an O vacancy near the interface of orthorhombic Hf$_{0.5}$Zr$_{0.5}$O$_2$(100) on amorphous SiO$_2$ (0.3 Å into the orthorhombic Hf0.5Zr0.5O2 from interface 1, at a site bonded to 1 Hf + 1 Si + 1 Zr) was studied in HISS (remark: one site in one model; a metastable level in HSE06; the same calculation in HSE06 missed its lab check), where its Fermi energy, from the orthorhombic Hf$_{0.5}$Zr$_{0.5}$O$_2$ VBM, at which charge states +2 and +1 are equally stable equals 5.31 eV and its Fermi energy, from the orthorhombic Hf$_{0.5}$Zr$_{0.5}$O$_2$ VBM, at which charge states +1 and 0 are equally stable equals 3.77 eV.

hydrogen at an interstitial site near the junction of orthorhombic-phase Hf$_{0.5}$Zr$_{0.5}$O$_2$(100) and amorphous Al$_2$O$_3$ (amorphous Al$_2$O$_3$ layer, 2.5 Å away from interface 2, bonded to 1 oxygen when the charge is +1 and to 2 aluminum when it is -1) was studied in TASK (remark: one site in one model; the same calculation in HSE06 missed its lab check), where its Fermi energy, from the orthorhombic Hf$_{0.5}$Zr$_{0.5}$O$_2$ VBM, at which charge states +1 and -1 are equally stable equals 3.22 eV.